Relaxed structures from a DFT study of interstitial O near the interface of amorphous HfO2 on amorphous InGa3Zn2O8

They can include metastable forms and reference structures, such as a clean host or a free molecule. Learned potentials proposed many of the starting structures, and made any amorphous part.

A periodic cell (Ga30Hf40In10O161Zn20, charge +2), relaxed in r2SCAN:
261
Lattice="11 0 0 0 11 0 0 0 25.96" pbc="T T T"
O 6.295 8.388 0.014
Ga 0.864 4.838 0.197
O 0.617 1.327 0.385
Ga 1.803 9.356 0.554
O 4.518 5.732 0.738
O 4.281 10.985 0.661
O 0.467 8.103 0.866
O 3.438 8.449 0.904
Zn 4.758 1.887 0.982
O 10.27 5.837 0.96
In 9.734 2.428 1.095
O 7.676 9.955 1.325
Zn 7.263 0.841 1.717
O 1.83 5.51 1.678
O 7.175 5.854 1.7
Zn 7.074 7.955 1.771
In 9.803 9.789 1.815
O 1.063 10.375 1.948
Ga 1.403 1.294 2.132
O 6.219 2.609 2.145
Zn 5.702 4.567 2.076
Ga 4.493 9.766 2.089
O 3.157 2.028 2.182
Ga 0.516 6.771 2.278
O 8.977 7.78 2.334
O 0.584 3.035 2.386
O 9.321 0.835 2.459
Ga 8.891 5.602 2.526
In 3.473 6.76 2.457
O 8.882 3.714 2.55
Zn 2.626 3.84 2.705
O 5.231 8.074 2.853
O 5.777 0.058 2.977
O 1.721 7.854 3.156
O 4.24 4.891 3.383
O 3.36 10.158 3.496
Zn 7.553 2.848 3.638
O 10.581 5.803 3.564
Zn 4.054 1.009 3.701
Ga 1.514 9.66 3.732
Ga 0.158 4.07 3.892
O 10.296 9.619 3.971
O 1.161 0.752 4.068
O 8.159 6.036 4.282
In 10.07 0.776 4.494
In 9.036 7.941 4.495
Ga 6.732 10.637 4.474
O 1.891 4.271 4.571
Ga 5.429 7.872 4.714
O 7.081 8.874 4.707
O 8.002 0.971 4.925
O 3.465 6.9 4.874
O 10.222 2.954 5.018
O 6.606 3.528 5.125
Ga 3.461 5.052 5.169
O 3.67 1.966 5.265
Ga 7.194 5.181 5.541
O 1.611 9.326 5.596
O 5.867 6.417 5.715
O 5.851 0.233 5.981
In 1.885 1.238 6.011
Ga 2.742 8.023 6.12
Zn 5.038 2.9 6.165
O 4.559 8.681 6.359
O 10.784 0.313 6.55
O 9.708 7.896 6.462
Zn 10.996 9.305 6.671
Ga 7.431 1.119 6.753
Ga 10.415 3.383 6.788
O 4.058 4.521 6.853
Ga 4.715 10.376 7.111
O 1.031 2.645 7.306
O 10.492 5.132 7.28
O 7.898 5.193 7.272
O 3.013 0.026 7.4
Zn 5.62 7.199 7.417
O 9.045 2.303 7.546
O 6.262 2.313 7.585
Ga 9.091 6.606 7.617
O 2.009 7.42 7.698
O 8.266 10.748 7.77
Ga 9.89 0.611 8.19
Zn 0.91 5.858 8.222
O 7.365 7.632 8.242
In 7.668 3.607 8.648
O 5.726 10.415 8.647
O 0.369 9.803 8.655
Ga 4.177 4.651 8.785
Ga 7.421 9.411 8.839
O 4.519 6.639 8.909
Ga 2.166 10.33 8.887
Zn 1.736 2.622 9.014
Zn 5.423 1.547 9.187
O 3.753 2.838 9.16
O 10.158 6.884 9.215
Ga 2.811 7.378 9.437
O 5.991 4.606 9.602
O 2.327 5.445 9.559
O 3.424 9.165 9.57
O 1.927 0.759 9.978
O 9.887 0.996 10.016
O 7.153 2.013 10.045
Ga 10.696 8.662 9.996
O 8.925 9.324 10.106
In 6.309 6.633 10.192
O 8.813 4.167 10.435
O 6.402 8.821 10.479
O 1.307 7.81 10.605
Ga 4.851 9.894 10.609
O 1.091 3.13 10.743
Ga 9.521 5.871 10.69
O 4.813 0.723 10.8
Ga 8.297 0.925 10.996
Zn 0.452 0.409 11.122
In 3.255 2.008 11.234
O 8.123 6.867 11.243
Ga 1.782 4.812 11.357
Zn 7.177 3.467 11.474
O 3.473 4.056 11.636
O 10.941 5.308 11.691
Ga 7.942 8.821 11.661
O 5.087 6.678 11.905
O 0.041 9.572 11.868
In 10.238 3.136 12.028
O 7.678 10.681 12.198
O 4.514 9.419 12.365
O 8.306 2.113 12.473
Ga 4.655 5.054 12.525
Ga 1.08 8.018 12.506
O 10.915 1.251 12.786
O 2.086 6.319 12.829
O 2.748 0.934 12.934
O 6.058 3.925 12.862
Zn 5.655 8.087 13.165
O 1.249 3.677 13.327
O 10.522 7.359 13.419
O 7.542 8.342 13.386
Zn 10.331 10.396 13.463
Zn 3.407 10.223 13.615
O 9.7 4.18 13.833
Hf 0.258 5.5 13.887
Hf 7.364 0.801 14.079
Hf 1.454 1.889 14.118
O 2.072 8.617 14.058
O 4.29 5.202 14.388
O 7.287 5.739 14.355
Zn 8.77 7.247 14.469
O 5.65 2.046 14.724
Hf 3.171 6.914 14.71
O 8.887 10.654 14.711
O 4.915 7.94 14.949
Hf 5.818 4.041 14.969
O 0.548 10.901 15.08
O 8.374 2.095 15.336
O 6.103 10.619 15.259
O 1.691 5.642 15.382
O 2.882 2.331 15.539
O 3.312 10.529 15.519
O 0.108 2.361 15.645
O 7.537 5.032 15.583
O 10.149 5.854 15.661
Hf 9.429 3.877 15.868
Hf 9.875 0.807 16.094
Hf 4.58 0.972 16.123
O 7.958 7.835 16.171
Hf 1.564 9.478 16.158
Hf 6.184 8.854 16.418
O 2.689 7.672 16.598
O 0.003 8.111 16.694
O 5.538 3.991 16.974
Hf 0.741 6.238 17.101
Hf 1.848 3.008 17.194
O 0.061 4.121 17.184
O 5.487 7.185 17.537
O 10.148 10.381 17.499
O 5.951 1.211 17.599
O 8.467 4.309 17.629
Hf 9.155 8.491 17.733
O 3.53 1.924 17.915
O 9.514 1.873 17.856
Hf 6.873 5.668 17.879
O 4.962 9.712 17.914
O 7.517 9.717 17.86
O 2.187 10.084 17.892
O 2.269 4.833 18.046
Hf 3.687 8.095 18.437
O 1.052 1.714 18.495
O 8.247 6.881 18.724
Hf 5.308 2.862 18.776
O 10.763 5.79 18.924
Hf 10.04 3.677 18.951
O 1.665 7.517 18.984
Hf 10.097 0.442 19.235
Hf 6.425 10.946 19.207
Hf 2.696 0.496 19.325
O 6.08 4.8 19.436
O 10.153 8.451 19.546
O 3.855 6.495 19.704
O 6.933 2.115 19.781
Hf 1.798 5.628 19.933
O 4.649 0.93 19.986
O 3.262 9.433 20.093
O 8.384 10.814 20.101
O 8.812 4.562 20.248
O 0.784 10.8 20.183
O 0.736 3.891 20.302
O 4.231 3.445 20.429
O 9.868 2.1 20.455
Hf 9.484 6.528 20.468
Hf 0.976 8.784 20.524
O 6.154 9.753 20.922
O 2.369 1.628 21.11
Hf 4.743 5.33 21.203
Hf 7.607 3.259 21.3
O 0.426 6.802 21.283
O 8.068 7.702 21.331
Hf 0.561 2.289 21.547
O 2.664 5.583 21.758
Hf 8.113 9.648 21.802
Hf 4.381 9.048 21.865
O 10.282 9.474 21.942
Hf 4.216 2.01 21.991
O 6.642 4.903 21.998
O 5.309 7.185 22.032
O 2.297 8.44 22.156
O 6.231 2.138 22.501
O 9.152 5.716 22.471
O 4.225 10.964 22.516
O 8.707 2.812 22.937
O 4.244 3.968 22.905
Hf 7.244 6.683 22.949
O 0.481 3.481 23.131
Hf 1.634 6.769 23.087
O 0.434 0.935 23.228
O 7.198 8.719 23.49
O 8.67 10.776 23.489
Hf 10.669 10.152 23.751
Hf 9.659 4.377 23.876
O 3.166 1.715 24.016
O 0.336 8.204 23.986
O 4.285 8.923 24.018
Hf 7.096 2.193 24.404
O 3.107 6.355 24.414
O 0.315 5.79 24.525
O 5.795 5.96 24.471
Hf 3.917 10.862 24.553
O 6.062 0.312 24.68
Hf 1.269 2.174 24.673
O 8.472 6.574 24.736
Hf 4.137 4.473 24.792
O 1.911 10.295 24.953
O 8.033 3.913 25.068
Hf 7.494 9.961 25.131
O 5.424 2.997 25.405
Hf 10.184 7.349 25.401
Hf 4.63 7.45 25.353
O 10.669 3.491 25.53
O 2.329 3.814 25.484
O 9.584 9.415 25.506
Zn 7.198 5.467 25.803
O 8.183 1.258 25.906

A periodic cell (Ga30Hf40In10O161Zn20, charge +1, net moment 1 μB), relaxed in r2SCAN:
261
Lattice="11 0 0 0 11 0 0 0 25.96" pbc="T T T"
O 6.294 8.424 0.006
Ga 0.907 4.841 0.183
O 0.683 1.338 0.38
Ga 1.829 9.375 0.555
O 4.541 5.745 0.744
O 4.304 10.997 0.658
O 10.313 5.837 0.926
O 0.504 8.112 0.859
O 3.458 8.466 0.909
Zn 4.812 1.888 1.002
In 9.79 2.454 1.102
O 7.749 9.969 1.296
Zn 7.335 0.856 1.71
O 1.858 5.523 1.667
O 7.2 5.866 1.705
Zn 7.102 7.982 1.774
In 9.829 9.803 1.819
O 1.085 10.387 1.95
Ga 1.442 1.304 2.138
O 6.257 2.632 2.141
Zn 5.731 4.583 2.08
Ga 4.52 9.783 2.094
O 3.192 2.039 2.184
Ga 0.533 6.784 2.267
O 9.034 7.774 2.347
O 0.622 3.048 2.371
O 9.371 0.866 2.463
Ga 8.908 5.634 2.541
In 3.488 6.775 2.467
O 8.932 3.743 2.553
Zn 2.659 3.851 2.707
O 5.246 8.088 2.856
O 5.798 0.064 2.963
O 1.734 7.866 3.156
O 4.26 4.916 3.386
O 3.375 10.173 3.496
Zn 7.584 2.883 3.626
O 10.607 5.814 3.551
Zn 4.085 1.017 3.712
Ga 1.53 9.673 3.736
Ga 0.17 4.081 3.873
O 10.315 9.649 3.98
O 1.18 0.773 4.066
O 8.191 6.058 4.306
In 10.086 0.801 4.501
In 9.062 7.966 4.499
Ga 6.754 10.663 4.464
O 1.903 4.285 4.561
Ga 5.447 7.904 4.716
O 7.102 8.9 4.701
O 8.015 0.998 4.923
O 3.468 6.918 4.885
O 10.244 2.978 5.018
O 6.629 3.566 5.108
O 3.686 2.009 5.249
Ga 3.466 5.07 5.165
Ga 7.207 5.211 5.555
O 1.611 9.341 5.598
O 5.876 6.448 5.714
O 5.848 0.265 5.955
In 1.899 1.299 5.995
Ga 2.751 8.047 6.124
Zn 5.064 2.93 6.151
O 4.564 8.719 6.352
O 9.724 7.927 6.47
O 10.8 0.353 6.562
Ga 7.415 1.157 6.746
Zn 10.998 9.347 6.681
Ga 10.422 3.436 6.786
O 4.066 4.543 6.847
Ga 4.719 10.42 7.105
O 1.045 2.702 7.286
O 7.878 5.242 7.302
O 10.479 5.179 7.291
O 3.008 0.063 7.383
Zn 5.638 7.25 7.413
O 9.056 2.36 7.545
O 6.267 2.35 7.578
Ga 9.058 6.67 7.642
O 2.006 7.468 7.707
O 8.265 10.801 7.761
Ga 9.875 0.675 8.184
Zn 0.883 5.931 8.232
O 7.366 7.714 8.211
O 5.725 10.481 8.632
In 7.651 3.63 8.66
O 0.352 9.827 8.675
Ga 4.195 4.687 8.764
Ga 7.381 9.477 8.841
O 4.511 6.676 8.884
Ga 2.157 10.357 8.864
Zn 1.795 2.643 8.972
Zn 5.396 1.574 9.213
O 3.752 2.91 9.203
O 10.153 6.923 9.233
Ga 2.809 7.43 9.444
O 5.979 4.637 9.626
O 2.336 5.506 9.564
O 3.42 9.211 9.564
O 1.913 0.786 9.956
O 9.877 1.072 10.018
Ga 10.646 8.685 10.004
O 7.137 2.06 10.06
O 8.873 9.417 10.113
In 6.236 6.665 10.216
O 8.825 4.176 10.438
O 6.314 8.849 10.479
O 1.303 7.852 10.624
O 1.131 3.187 10.692
Ga 9.483 5.896 10.726
Ga 4.788 9.946 10.695
O 4.76 0.768 10.852
Ga 8.261 0.938 10.987
Zn 0.457 0.348 11.083
O 8.09 6.957 11.1
In 3.196 2.032 11.283
Ga 1.792 4.88 11.3
Zn 7.141 3.472 11.517
O 10.942 5.33 11.677
Ga 7.86 8.853 11.653
In 10.273 3.07 11.807
O 3.397 4.051 11.819
O 5.036 6.629 11.936
O 10.958 9.553 11.864
O 7.542 10.715 12.149
O 4.381 9.407 12.405
O 8.289 2.114 12.488
Ga 1.051 8.051 12.517
Ga 4.679 5.015 12.631
O 10.829 1.205 12.675
O 2.051 6.318 12.852
O 2.574 1.004 12.97
O 6.129 3.953 13.015
O 8.621 5.397 13.199
Zn 5.597 8.108 13.155
O 0.872 3.616 13.343
O 7.499 8.291 13.353
Zn 10.175 10.457 13.396
O 10.534 7.361 13.456
O 9.261 4.3 13.643
Zn 3.279 10.294 13.609
Hf 0.305 5.495 13.87
Hf 7.191 0.845 14.008
O 1.998 8.636 14.085
Hf 1.229 1.827 14.221
Zn 8.759 7.269 14.402
O 4.327 5.219 14.489
O 8.725 10.701 14.629
Hf 3.164 6.949 14.715
O 5.407 1.884 14.795
O 4.916 7.917 14.968
Hf 5.732 3.887 15.119
O 0.394 10.959 15.1
O 6.098 10.498 15.227
O 10.522 2.385 15.303
O 1.692 5.656 15.336
O 8.006 2.12 15.391
O 3.096 10.623 15.517
O 2.444 2.558 15.615
O 10.153 5.655 15.607
O 7.321 4.947 15.683
Hf 9.155 3.878 15.944
Hf 9.637 0.799 16.067
O 8.018 7.755 16.137
Hf 1.425 9.495 16.203
Hf 4.688 0.611 16.277
Hf 6.228 8.741 16.365
O 2.652 7.697 16.582
O 10.962 7.982 16.695
O 5.362 3.94 17.098
Hf 0.72 6.115 17.074
O 0.118 3.932 17.161
Hf 1.991 3.045 17.425
O 10.218 10.313 17.422
O 6.104 1.176 17.645
O 5.519 7.195 17.583
O 4.871 9.786 17.606
Hf 9.162 8.421 17.748
O 8.518 4.244 17.785
Hf 6.877 5.589 17.787
O 3.604 1.776 17.904
O 9.493 1.797 17.866
O 7.52 9.655 17.861
O 2.172 9.99 17.933
O 2.31 4.965 18.015
Hf 3.677 8.103 18.396
O 1.082 1.594 18.523
O 8.27 6.798 18.698
Hf 5.379 2.789 18.824
O 10.799 5.723 18.913
Hf 10.126 3.587 18.963
O 1.701 7.534 19.037
Hf 10.26 0.383 19.171
Hf 6.608 10.985 19.263
Hf 2.8 0.396 19.351
O 6.192 4.712 19.447
O 10.165 8.405 19.548
O 3.89 6.465 19.676
O 7.047 2.074 19.825
Hf 1.845 5.651 19.947
O 4.768 0.91 19.989
O 3.467 9.427 20.047
O 8.527 10.781 20.086
O 0.911 3.808 20.205
O 0.884 10.733 20.229
O 10.013 2.016 20.428
O 4.261 3.421 20.426
O 8.976 4.485 20.351
Hf 9.496 6.476 20.47
Hf 0.96 8.737 20.562
O 6.257 9.755 20.906
O 2.475 1.547 21.095
Hf 4.792 5.326 21.173
Hf 7.626 3.287 21.318
O 0.44 6.739 21.296
O 8.116 7.679 21.334
Hf 0.675 2.234 21.516
O 2.72 5.578 21.758
Hf 8.197 9.627 21.805
Hf 4.479 9.04 21.862
Hf 4.285 2.003 22.018
O 6.676 4.925 22.006
O 5.351 7.176 22.013
O 10.35 9.417 21.959
O 2.365 8.415 22.095
O 6.283 2.142 22.518
O 9.166 5.741 22.541
O 4.327 10.956 22.525
O 8.763 2.782 22.907
O 4.297 3.966 22.903
Hf 7.274 6.703 22.984
O 0.562 3.457 23.079
Hf 1.701 6.762 23.094
O 0.505 0.922 23.212
O 7.18 8.757 23.444
O 8.748 10.748 23.481
Hf 9.749 4.321 23.819
Hf 10.746 10.143 23.765
O 3.229 1.703 24.001
O 0.435 8.206 23.994
O 4.294 8.909 24.014
Hf 7.152 2.221 24.427
O 3.146 6.347 24.418
O 0.349 5.778 24.491
O 5.829 5.971 24.48
Hf 3.982 10.847 24.559
O 6.13 0.32 24.707
Hf 1.335 2.163 24.669
Hf 4.195 4.482 24.791
O 8.446 6.765 24.789
O 1.95 10.314 24.949
O 8.085 3.989 24.989
Hf 7.55 9.947 25.13
O 5.477 3.009 25.413
Hf 10.238 7.349 25.388
Hf 4.661 7.458 25.382
O 10.725 3.482 25.502
O 2.376 3.816 25.466
O 9.665 9.434 25.493
Zn 7.278 5.515 25.806
O 8.267 1.332 25.89

A periodic cell (Ga30Hf40In10O161Zn20), relaxed in r2SCAN:
261
Lattice="11 0 0 0 11 0 0 0 25.96" pbc="T T T"
O 6.282 8.42 0.01
Ga 0.901 4.839 0.172
O 0.681 1.337 0.381
Ga 1.821 9.372 0.555
O 4.533 5.745 0.747
O 4.299 10.995 0.659
O 10.306 5.835 0.923
O 0.491 8.111 0.858
O 3.45 8.464 0.909
Zn 4.806 1.886 1.001
In 9.785 2.453 1.103
O 7.742 9.966 1.296
Zn 7.33 0.854 1.709
O 1.851 5.518 1.66
O 7.193 5.863 1.704
Zn 7.093 7.98 1.777
In 9.82 9.797 1.822
O 1.078 10.383 1.952
Ga 1.435 1.3 2.141
O 6.25 2.63 2.142
Zn 5.723 4.581 2.08
Ga 4.514 9.782 2.094
O 3.186 2.037 2.185
Ga 0.526 6.778 2.261
O 0.612 3.043 2.376
O 9.023 7.77 2.354
O 9.367 0.863 2.465
Ga 8.899 5.633 2.545
In 3.483 6.772 2.467
O 8.923 3.741 2.554
Zn 2.651 3.85 2.704
O 5.239 8.089 2.859
O 5.793 0.063 2.965
O 1.729 7.862 3.148
O 4.252 4.915 3.385
O 10.602 5.81 3.548
O 3.368 10.174 3.494
Zn 7.575 2.883 3.632
Zn 4.079 1.018 3.718
Ga 1.524 9.667 3.739
Ga 0.163 4.078 3.877
O 10.306 9.646 3.978
O 1.177 0.773 4.069
O 8.188 6.052 4.31
In 10.082 0.801 4.507
In 9.055 7.963 4.511
Ga 6.748 10.665 4.469
O 1.897 4.288 4.553
Ga 5.436 7.905 4.721
O 7.095 8.901 4.699
O 8.009 1.002 4.924
O 3.465 6.918 4.885
O 10.235 2.985 5.028
O 6.615 3.573 5.105
O 3.68 2.018 5.249
Ga 3.459 5.069 5.166
Ga 7.208 5.21 5.569
O 1.602 9.322 5.593
O 5.879 6.451 5.717
O 5.84 0.269 5.955
In 1.894 1.304 6.002
Ga 2.743 8.036 6.139
Zn 5.056 2.935 6.167
O 4.557 8.719 6.35
O 9.722 7.919 6.477
O 10.8 0.351 6.555
Zn 10.999 9.337 6.692
Ga 7.414 1.157 6.755
Ga 10.413 3.446 6.799
O 4.058 4.551 6.844
Ga 4.715 10.418 7.111
O 1.036 2.704 7.288
O 7.889 5.235 7.307
O 10.486 5.184 7.32
O 2.998 0.052 7.37
Zn 5.645 7.252 7.417
O 6.272 2.355 7.58
O 9.052 2.361 7.552
Ga 9.065 6.669 7.671
O 1.988 7.459 7.712
O 8.271 10.794 7.75
Ga 9.878 0.669 8.184
O 7.374 7.716 8.205
Zn 0.858 5.926 8.33
O 5.739 10.491 8.621
In 7.648 3.637 8.688
O 0.341 9.831 8.668
Ga 4.17 4.695 8.774
Ga 7.386 9.475 8.846
O 4.504 6.693 8.875
Ga 2.149 10.358 8.863
Zn 1.777 2.671 8.981
Zn 5.398 1.595 9.217
O 3.745 2.905 9.171
O 10.135 6.924 9.275
Ga 2.811 7.433 9.441
O 3.429 9.22 9.538
O 5.963 4.656 9.592
O 2.352 5.497 9.589
O 1.906 0.798 9.936
O 9.865 1.071 10.011
Ga 10.648 8.698 10.023
O 7.132 2.082 10.083
O 8.865 9.427 10.128
In 6.221 6.666 10.217
O 8.816 4.184 10.48
O 6.305 8.846 10.461
O 1.324 7.87 10.602
O 1.137 3.184 10.712
Ga 4.79 9.948 10.682
O 4.749 0.766 10.829
Ga 9.452 5.905 10.823
Ga 8.255 0.933 10.985
Zn 0.45 0.394 11.074
O 8.059 6.978 11.116
In 3.195 2.031 11.267
Ga 1.821 4.87 11.379
Zn 7.217 3.485 11.587
O 10.98 5.364 11.643
Ga 7.834 8.866 11.666
O 3.461 4.044 11.768
O 0.012 9.592 11.824
In 10.283 3.097 11.877
O 5.038 6.629 11.943
O 7.487 10.718 12.13
O 4.384 9.409 12.388
O 8.312 2.075 12.498
Ga 1.117 8.071 12.502
Ga 4.704 5.007 12.627
O 10.866 1.223 12.695
O 2.068 6.333 12.823
O 2.611 1.025 12.98
O 6.142 3.947 13.031
O 8.911 5.515 13.208
Zn 5.578 8.108 13.168
O 1.002 3.695 13.306
O 7.479 8.312 13.37
Zn 10.283 10.411 13.427
O 10.618 7.527 13.501
Zn 3.306 10.315 13.601
O 9.4 4.221 13.71
Hf 0.12 5.566 13.82
Hf 7.226 0.821 14.007
O 2.072 8.657 14.077
Hf 1.27 1.928 14.185
Zn 8.693 7.195 14.38
O 4.308 5.186 14.481
O 8.775 10.693 14.599
Hf 3.132 6.899 14.688
O 5.44 1.876 14.795
O 4.901 7.884 14.974
Hf 5.735 3.882 15.111
O 0.434 10.952 15.109
O 6.12 10.489 15.241
O 10.573 2.395 15.294
O 1.604 5.686 15.288
O 8.047 2.087 15.398
O 3.149 10.611 15.519
O 2.498 2.557 15.625
O 7.317 4.944 15.67
O 10.101 5.718 15.675
Hf 9.181 3.886 15.904
Hf 9.672 0.801 16.043
O 8 7.75 16.135
Hf 1.475 9.479 16.157
Hf 4.709 0.621 16.269
Hf 6.212 8.72 16.358
O 2.652 7.662 16.579
O 10.979 8.02 16.709
Hf 0.711 6.136 17.042
O 5.373 3.929 17.099
O 0.121 3.933 17.151
Hf 1.991 3.045 17.42
O 10.142 10.32 17.433
O 5.511 7.179 17.589
O 4.873 9.779 17.626
O 6.114 1.17 17.653
Hf 9.154 8.415 17.731
O 8.514 4.236 17.768
Hf 6.883 5.574 17.776
O 3.609 1.775 17.911
O 9.515 1.805 17.854
O 7.494 9.617 17.884
O 2.175 9.981 17.914
O 2.31 4.963 18.003
Hf 3.676 8.093 18.383
O 1.088 1.586 18.521
O 8.267 6.787 18.697
Hf 5.38 2.78 18.822
Hf 10.115 3.591 18.941
O 10.8 5.72 18.911
O 1.701 7.535 19.042
Hf 10.242 0.386 19.161
Hf 2.792 0.386 19.333
Hf 6.593 10.958 19.254
O 6.192 4.703 19.449
O 10.155 8.395 19.547
O 3.886 6.458 19.674
O 7.042 2.065 19.831
Hf 1.836 5.646 19.928
O 4.761 0.9 19.995
O 3.456 9.419 20.047
O 8.512 10.777 20.089
O 0.91 3.802 20.199
O 0.871 10.726 20.215
O 8.97 4.483 20.346
O 10.001 2.02 20.423
O 4.255 3.414 20.423
Hf 9.491 6.474 20.453
Hf 0.951 8.733 20.549
O 6.246 9.741 20.912
O 2.467 1.532 21.093
Hf 4.785 5.319 21.16
Hf 7.623 3.285 21.308
O 0.431 6.736 21.296
O 8.11 7.673 21.337
Hf 0.67 2.232 21.499
O 2.711 5.572 21.749
Hf 8.187 9.622 21.8
Hf 4.467 9.032 21.855
Hf 4.281 1.99 22.003
O 6.667 4.919 22.006
O 5.341 7.169 22.014
O 10.337 9.416 21.958
O 2.354 8.412 22.097
O 6.275 2.138 22.52
O 9.156 5.732 22.545
O 4.322 10.946 22.526
O 8.754 2.773 22.907
O 4.285 3.955 22.898
Hf 7.266 6.696 22.978
O 0.554 3.448 23.074
Hf 1.692 6.756 23.079
O 0.496 0.916 23.209
O 7.17 8.751 23.446
O 8.736 10.745 23.481
Hf 9.744 4.311 23.811
Hf 10.734 10.139 23.759
O 3.222 1.694 24.001
O 0.426 8.202 23.992
O 4.285 8.903 24.015
Hf 7.146 2.217 24.422
O 3.137 6.34 24.413
O 0.341 5.773 24.486
O 5.821 5.965 24.482
Hf 3.976 10.841 24.558
O 6.125 0.315 24.71
Hf 1.329 2.154 24.662
Hf 4.187 4.476 24.778
O 8.434 6.77 24.791
O 8.078 3.987 24.985
O 1.944 10.311 24.951
Hf 7.542 9.938 25.126
O 5.47 3.007 25.411
Hf 10.23 7.345 25.382
Hf 4.651 7.451 25.379
O 10.718 3.478 25.5
O 2.369 3.81 25.459
O 9.656 9.431 25.492
Zn 7.273 5.512 25.805
O 8.261 1.335 25.893
